Computed values

compound  symmetry  theory  current spin polarization P (majority minus minority) [%]  smallest unscreened plasma frequency for any polarisation direction [eV]  largest plasma energy ħω_p along any direction [eV]  ρλ product [10⁻¹⁶ Ω m²]  ρλ figure of merit along the optimum axis [10⁻¹⁶ Ω m²]  resistivity–mean free path product along the least favorable axis [10⁻¹⁶ Ω m²]
Zr3NbC4  R-3m  r²SCAN  0.00  3.84  4.21  17.2  16.3  19.3